First-principles data

near-interface oxygen vacancy in the a-HfO2/a-In2O3 stack with 2 Al substituted for 2 Hf next to the vacancy, a-HfO2 side of interface 1, d = 1.0 Å | HSE (remark: one site in one model; shallow levels aren't counted) | equilibrium trap charge state with E_F at E_v of a-In2O3: 2 e | stable defect charge for the Fermi level at the bottom of the conduction band of amorphous In2O3: 0.00 e